Calculated properties

Crystal & Symmetry & Case & Theory & Remark & Result & measured \\
\hline
Ni5Au & P4/mmm & - & vdW-DF-cx & - & ΔHf 0.11 eV/atom & - \\
UFe2P2 & P4/nmm & +1.5% biaxial strain parallel to (001) & DFT-r2SCAN & doubtful & N(E) within ~0.2 eV of EF 0.924 states/eV per atom; near-EF spin polarization -55.89 %; largest atomic spin magnetic moment 2.301 μ_B; strain-induced change in total energy -77.97 meV per atom; average of the two in-plane principal stresses (tension taken as positive) 3.436 GPa & - \\
Co4Pd3Ni3 & P3m1 & - & PET-OMat-S (machine-learned potential) & - & atomic volume 12.4 Å3/atom & - \\
Mo2S2SeTe & - & sheet, +1.6% biaxial strain in its plane & GW (G0W0@r2SCAN) & - & optical absorption of the free-standing film at λ = 589 nm 3.577 %; optical absorption of the free-standing film at λ = 193 nm 14.68 % & - \\
Pt7Co & Fm-3m & fixed Ru7Co cell & optB86b-vdW & - & N(E) within ~0.2 eV of EF 1.307 states/eV per atom; near-EF spin polarization -22.25 %; largest atomic spin magnetic moment 1.891 μ_B & - \\
Y2Co5P2 & P4/mmm & - & DFT-HSE06 & - & net spin moment 0.60 μB/atom & - \\
bismuth tungstate (Bi2WO6) & C2/m & (100) in-plane biaxial strain of -3%, no out-of-plane cell relaxation & DFT-r2SCAN & doubtful & hole eff. mass (directional harmonic avg.) 2.143 m0 & - \\
HgZn6Se7 & R3m & - & DFT-PBEsol & - & lowest zone-center optical phonon frequency (negative if imaginary) 20.03 1/cm & - \\
LaCu5 & F-43m & - & DFT-HSE06 & - & ΔHf -0.12 eV/atom & LaCu5 (P6/mmm): formation enthalpy -0.131 eV/atom (298 K) \\
MnZnGa4O8 & F-43m & +1% biaxial strain parallel to (111) & DFT-HSE06 & - & net spin moment 0.36 μB/atom & - \\
Na2AuBi3ZrS8 & C2/m & - & DFT-HSE06 & - & theoretical band gap Eg 1.15 eV & - \\
Li2BaCrO4 & I-42m & - & SCAN & - & electron band mass 1.58 m0 & - \\
Mn7Pd9 & I4/mmm & P = 9 GPa & DFT-PBEsol & not the ground state & theoretical band gap Eg 0.00 eV & - \\
Mg4La4Al3CdIn4 & P-43m & - & PET-OMat-S (machine-learned potential) & - & Hill shear modulus 16.57 GPa; E_Hill 44.62 GPa; elastic stiffness coefficient c11 61.70 GPa; elastic stiffness coefficient c12 41.90 GPa; elastic stiffness coefficient c44 23.39 GPa; νH 0.347 & - \\
Mg6MnO8 & Fm-3m & uniaxially strained by +0.5% along [001] & vdW-DF-C09 & - & net spin moment 0.20 μB/atom & - \\
Ag2PbSnO4 & P-6m2 & P = 6 GPa & DFT-r2SCAN & - & volume change -5.474 % & - \\
ordered In0.5Ga0.5Te & P3m1 & - & MACE-MPA-0+D3(BJ) (machine-learned potential) & - & Hill shear modulus 14.78 GPa; E_Hill 36.60 GPa; elastic stiffness coefficient c11 58.74 GPa; elastic stiffness coefficient c12 22.03 GPa; elastic stiffness coefficient c13 8.15 GPa; elastic stiffness coefficient c33 31.15 GPa & - \\
Mo2AlCo5 & Amm2 & - & DFT-PBEsol & - & N(E) within ~0.2 eV of EF 0.983 states/eV per atom; near-EF spin polarization 4.83 %; largest atomic spin magnetic moment 0.261 μ_B & - \\
Zn5CdS2Se4 & P1 & - & PET-MAD-S 1.6 (machine-learned potential) & - & lowest zone-center optical phonon frequency (negative if imaginary) 53.61 1/cm & - \\
FePdAl2 & P4/mmm & - & DFT-HSE06 & - & K0 185 GPa & - \\
WTeO6 & Cmmm & +1.6% biaxial strain parallel to (100) & DFT-PBEsol & - & atomic volume 15.0 Å3/atom & - \\
RhCu4Ag4 & I4/mmm & - & DFT-r2SCAN & - & atomic volume 14.3 Å3/atom & - \\
BaCuAs & I4_1md & - & DFT-r2SCAN & - & ΔHf -0.87 eV/atom & - \\
C3H6CrN2O6 & P2_1/m & -2.25% biaxial strain parallel to (001) & SG4 & doubtful & hole eff. mass (directional harmonic avg.) 4.731 m0 & - \\